Computed values

Task: estimate the HSE06 result for orthorhombic ZrO2 (Pca21, No. 29) with 6.25% of its cations replaced by Al, one (001) cation plane being filled before the adjacent one is started, and 1.56% of its O sites left vacant to balance the charge (mechanically free, Zr30Al2O63 cell, monodomain, long axis as 1, polarization as 3, sign of P taken from the fluorite reference) (remark: not checked against measurements).
Answer: elastic constant C11 287 GPa, elastic constant C22 387 GPa, elastic constant C33 385 GPa, elastic constant C23 126 GPa, elastic constant C13 79 GPa and elastic constant C12 112 GPa

Task: estimate the LDA result for vacancy-compensated Pr-doped Pca2₁ Hf0.5Zr0.5O2, Pr on 6.25% of cation sites and vacancies on 1.56% of O sites (zero external stress, one Hf15Zr15Pr2O63 SQS supercell, one domain, index 1 for the long axis and 3 for the polar axis, pointing along P relative to fluorite) (remark: not checked against measurements).
Answer: elastic constant C11 383 GPa, elastic constant C22 375 GPa, elastic constant C33 364 GPa, elastic constant C23 129 GPa, elastic constant C13 127 GPa and elastic constant C12 158 GPa

Q: What does HSE06 give for HfO2:(Mg,Ta) in the polar Pca2₁ phase, on 3.12% and 6.25% of cation sites respectively (zero external stress, one Hf29Ta2MgO64 SQS supercell, one domain, index 1 for the long axis and 3 for the polar axis, pointing along P relative to fluorite) (remark: not checked against measurements)?
A: The elastic constant C11 is 361 GPa, the elastic constant C22 is 415 GPa, the elastic constant C33 is 408 GPa, the elastic constant C23 is 129 GPa, the elastic constant C13 is 98 GPa and the elastic constant C12 is 136 GPa.

Q: What does r²SCAN+rVV10 give for wurtzite ZnS with Ca on 25% of the cation sites (stress-free, one quasi-random Zn36Ca12S48 cell, single domain) (remark: not checked against measurements)?
A: The elastic constant C11 is 75 GPa, the elastic constant C12 is 41 GPa, the elastic constant C13 is 37 GPa, the elastic constant C33 is 83 GPa and the elastic constant C44 is 19 GPa.

Q: What does LDA give for strontium- and silicon-codoped wurtzite GaN, with 25% and 25% of cation sites occupied, respectively (single-domain, fully relaxed Ga24Sr12Si12N48 supercell, one special quasi-random structure) (remark: not checked against measurements)?
A: The elastic constant C11 is 219 GPa, the elastic constant C12 is 111 GPa, the elastic constant C13 is 86 GPa, the elastic constant C33 is 257 GPa and the elastic constant C44 is 66 GPa.

Task: estimate the HSE06 result for beryllium- and germanium-codoped wurtzite GaN, with 4.17% and 4.17% of cation sites occupied, respectively (single-domain, fully relaxed Ga44Be2Ge2N48 supercell, one special quasi-random structure) (remark: not checked against measurements).
Answer: elastic constant C11 369 GPa, elastic constant C12 132 GPa, elastic constant C13 96 GPa, elastic constant C33 402 GPa and elastic constant C44 101 GPa

Task: estimate the r²SCAN+rVV10 result for arsenic-substituted GaN in the wurtzite structure at an anion-site concentration of 4.17% (single-domain configuration, supercell of Ga48N46As2, σ_ij = 0 for all components) (remark: not checked against measurements).
Answer: elastic constant C11 345 GPa, elastic constant C12 130 GPa, elastic constant C13 93 GPa, elastic constant C33 384 GPa and elastic constant C44 92 GPa

Task: estimate the PBEsol result for vacancy-compensated Nd-doped Pca2₁ ZrO2, Nd on 6.25% of cation sites and vacancies on 1.56% of O sites ((111)-oriented film, ε = -2% (biaxial), one Zr30Nd2O63 special quasirandom structure, monodomain, x1 along the long cell axis, x3 along P referenced to fluorite) (remark: not checked against measurements).
Answer: elastic constant C11 369 GPa, elastic constant C22 375 GPa, elastic constant C33 371 GPa, elastic constant C23 135 GPa, elastic constant C13 133 GPa and elastic constant C12 162 GPa

Task: estimate the HSE06 result for sodium- and indium-codoped wurtzite ZnO, with 16.7% and 16.7% of cation sites occupied, respectively (single-domain, fully relaxed Zn32Na8In8O48 supercell, one special quasi-random structure) (remark: not checked against measurements).
Answer: elastic constant C11 158 GPa, elastic constant C12 91 GPa, elastic constant C13 78 GPa, elastic constant C33 136 GPa and elastic constant C44 35 GPa

Task: estimate the PBEsol result for HfO2:(Al,V) in the polar Pca2₁ phase, on 9.38% and 9.38% of cation sites respectively (zero external stress, one Hf26Al3V3O64 SQS supercell, one domain, index 1 for the long axis and 3 for the polar axis, pointing along P relative to fluorite) (remark: not checked against measurements).
Answer: elastic constant C11 249 GPa, elastic constant C22 334 GPa, elastic constant C33 334 GPa, elastic constant C23 123 GPa, elastic constant C13 76 GPa and elastic constant C12 97 GPa

Q: What does LDA give for zinc- and zirconium-codoped wurtzite GaN, with 8.33% and 8.33% of cation sites occupied, respectively ((0001) film, biaxial strain ε = +2%, one Ga40Zn4Zr4N48 quasirandom cell, no domain walls) (remark: not checked against measurements)?
A: The elastic constant C11 is 301 GPa, the elastic constant C12 is 115 GPa, the elastic constant C13 is 102 GPa, the elastic constant C33 is 302 GPa and the elastic constant C44 is 87 GPa.

Q: What does HSE06 give for arsenic-substituted Al0.67Sc0.33N in the wurtzite structure at an anion-site concentration of 8.33% (single-domain, fully relaxed Al32Sc16N44As4 supercell, one special quasi-random structure) (remark: not checked against measurements)?
A: The elastic constant C11 is 286 GPa, the elastic constant C12 is 138 GPa, the elastic constant C13 is 110 GPa, the elastic constant C33 is 250 GPa and the elastic constant C44 is 87 GPa.

Task: estimate the r2SCAN result for Zn0.67Mg0.33O (wurtzite), La content 4.17% of cation sites, compensating cation vacancies 2.08% of cation sites (single-domain, fully relaxed Zn29Mg16La2O48 supercell, one special quasi-random structure) (remark: not checked against measurements).
Answer: elastic constant C11 176 GPa, elastic constant C12 101 GPa, elastic constant C13 91 GPa, elastic constant C33 167 GPa and elastic constant C44 40 GPa

Q: What does PBEsol give for Hf0.5Zr0.5O2:(Al,V) in the polar Pca2₁ phase, on 9.38% and 9.38% of cation sites respectively (zero external stress, one Hf13Zr13Al3V3O64 SQS supercell, one domain, index 1 for the long axis and 3 for the polar axis, pointing along P relative to fluorite) (remark: not checked against measurements)?
A: The elastic constant C11 is 252 GPa, the elastic constant C22 is 328 GPa, the elastic constant C33 is 325 GPa, the elastic constant C23 is 116 GPa, the elastic constant C13 is 71 GPa and the elastic constant C12 is 101 GPa.

Q: What does r²SCAN+rVV10 give for wurtzite ZnS doped with 33.3% Cd on the cation sites (single-domain, fully relaxed Zn32Cd16S48 supercell, one special quasi-random structure) (remark: not checked against measurements)?
A: The elastic constant C11 is 110 GPa, the elastic constant C12 is 59 GPa, the elastic constant C13 is 49 GPa, the elastic constant C33 is 129 GPa and the elastic constant C44 is 22 GPa.

Q: What does HSE06 give for Hf0.5Zr0.5O2:(La,W) in the polar Pca2₁ phase, on 6.25% and 3.12% of cation sites respectively (zero external stress, one Zr15Hf14La2WO64 SQS supercell, one domain, index 1 for the long axis and 3 for the polar axis, pointing along P relative to fluorite) (remark: not checked against measurements)?
A: The elastic constant C11 is 238 GPa, the elastic constant C22 is 369 GPa, the elastic constant C33 is 367 GPa, the elastic constant C23 is 115 GPa, the elastic constant C13 is 64 GPa and the elastic constant C12 is 89 GPa.

Task: estimate the LDA result for polar orthorhombic (space group No. 29) Hf0.5Zr0.5O2 co-substituted with La (6.25% of cation sites) and Gd (6.25% of cation sites) plus compensating O-site vacancies (3.12% of O sites) (zero external stress, one Hf14Zr14La2Gd2O62 SQS supercell, one domain, index 1 for the long axis and 3 for the polar axis, pointing along P relative to fluorite) (remark: not checked against measurements).
Answer: elastic constant C11 348 GPa, elastic constant C22 373 GPa, elastic constant C33 374 GPa, elastic constant C23 141 GPa, elastic constant C13 135 GPa and elastic constant C12 153 GPa

Task: estimate the r2SCAN result for polar o-HfO2 co-doped with cation-site Y (6.25%) and anion-site H (3.12%) (zero external stress, one Hf30Y2O62H2 SQS supercell, one domain, index 1 for the long axis and 3 for the polar axis, pointing along P relative to fluorite) (remark: not checked against measurements).
Answer: elastic constant C11 370 GPa, elastic constant C22 401 GPa, elastic constant C33 396 GPa, elastic constant C23 130 GPa, elastic constant C13 108 GPa and elastic constant C12 142 GPa

Task: estimate the r²SCAN+rVV10 result for polar orthorhombic (Pca21) ZrO2 with Al on 12.5% of the cation sites and compensating vacancies on 3.12% of the O sites, with the dopants filling adjacent cation planes in turn, normal to the polar phase's c axis (stress-free, Zr28Al4O62 cell, single domain, axis 1 the long one and 3 along the polarization as counted from fluorite) (remark: not checked against measurements; the polar phase is strongly distorted).
Answer: elastic constant C11 283 GPa, elastic constant C22 370 GPa, elastic constant C33 375 GPa, elastic constant C23 127 GPa, elastic constant C13 85 GPa and elastic constant C12 118 GPa

Q: What does PBEsol give for HfO2:(Si,Ti) in the polar Pca2₁ phase, on 6.25% and 6.25% of cation sites respectively (zero external stress, one Hf28Si2Ti2O64 SQS supercell, one domain, index 1 for the long axis and 3 for the polar axis, pointing along P relative to fluorite) (remark: not checked against measurements; the polar phase is strongly distorted)?
A: The elastic constant C11 is 241 GPa, the elastic constant C22 is 374 GPa, the elastic constant C33 is 348 GPa, the elastic constant C23 is 136 GPa, the elastic constant C13 is 59 GPa and the elastic constant C12 is 122 GPa.

Task: estimate the HSE06 result for Hf0.5Zr0.5O2:(Mg,W) in the polar Pca2₁ phase, on 6.25% and 6.25% of cation sites respectively (zero external stress, one Hf14Zr14Mg2W2O64 SQS supercell, one domain, index 1 for the long axis and 3 for the polar axis, pointing along P relative to fluorite) (remark: not checked against measurements).
Answer: elastic constant C11 293 GPa, elastic constant C22 382 GPa, elastic constant C33 380 GPa, elastic constant C23 119 GPa, elastic constant C13 75 GPa and elastic constant C12 110 GPa

Task: estimate the LDA result for vacancy-compensated Ga-doped Pca2₁ Hf0.75Zr0.25O2, Ga on 12.5% of cation sites and vacancies on 3.12% of O sites (zero external stress, one Hf21Zr7Ga4O62 SQS supercell, one domain, index 1 for the long axis and 3 for the polar axis, pointing along P relative to fluorite) (remark: not checked against measurements).
Answer: elastic constant C11 339 GPa, elastic constant C22 371 GPa, elastic constant C33 374 GPa, elastic constant C23 130 GPa, elastic constant C13 106 GPa and elastic constant C12 135 GPa

Task: estimate the PBEsol result for vacancy-compensated Ba-doped Pca2₁ Hf0.25Zr0.75O2, Ba on 3.12% of cation sites and vacancies on 1.56% of O sites (zero external stress, one Zr24Hf7BaO63 SQS supercell, one domain, index 1 for the long axis and 3 for the polar axis, pointing along P relative to fluorite) (remark: not checked against measurements).
Answer: elastic constant C11 350 GPa, elastic constant C22 344 GPa, elastic constant C33 346 GPa, elastic constant C23 115 GPa, elastic constant C13 107 GPa and elastic constant C12 134 GPa